Simulation summary

We ran r²SCAN on HSE06 geometries on an Os dopant on a Mg site (OsMg) in magnesium monoxide (charge +3, spin 3/2, about Oh symmetry, nucleus: Mg with 6 O at 2.03 to 2.18 Å, 3.06 Å from the atom with the most spin, mean of 12 alike) and found that its ²⁵Mg quadrupolar coupling constant C$_Q$ is -3.30 MHz and its Voronoi spin population of the atom is 0.004 electrons.